Calculated properties

At the SevenNet-0 (machine-learned potential) level, Sn2LaLiO6 (I-42m) shows a heat of formation of -2.1 eV atom⁻¹.
According to DFT-PBEsol, Ge5Si7 (P3m1) (-2% uniaxial strain parallel to [1-100]) has a volume of 21 A^3/atom.
According to HSE06@PBE, NbNa3O8 (I-42m) has a calculated band gap of 5.1 eV.
According to DFT (LDA), TiMo2N3 (P-3m1) (remark: doubtful: it includes the strain energy of another functional's geometry) has a heat of formation of -1.2 eV atom⁻¹.